CuGa3O6 (P2/c) by r2SCAN -> net spin moment 0.00 Bohr magnetons per atom
Ba2MoN2 (P6_3/m) by r2SCAN (remark: the magnetic order is undecided) -> net spin moment 0.04 Bohr magnetons per atom
La4O5 (P-3m1) by r2SCAN+rVV10 -> net spin moment 0.00 Bohr magnetons per atom
KCuTe (P6_3/mmc) by r2SCAN -> net spin moment 0.00 Bohr magnetons per atom
Ba3ScRhBi4 (P2_12_12_1) by r2SCAN -> net spin moment 0.00 Bohr magnetons per atom
AgTaSb2Te6 (P-3m1) by r2SCAN+rVV10 (remark: the magnetic order is undecided) -> net spin moment 0.09 Bohr magnetons per atom
SrRuSi (P4/nmm) by r2SCAN -> net spin moment 0.00 Bohr magnetons per atom
ScAl2Mo3O9 (P-3) by r2SCAN+U -> net spin moment 0.00 Bohr magnetons per atom
Y3Si6N11 (P4bm) by r2SCAN -> net spin moment 0.00 Bohr magnetons per atom
ScMgNi5 (P1) by r2SCAN (remark: the magnetic order is undecided) -> net spin moment 0.13 Bohr magnetons per atom
Mn2Co4Ga (R-3m) by r2SCAN (remark: the magnetic order is undecided) -> net spin moment 1.63 Bohr magnetons per atom
Fe6Ge2B (P-62m) by r2SCAN -> net spin moment 1.52 Bohr magnetons per atom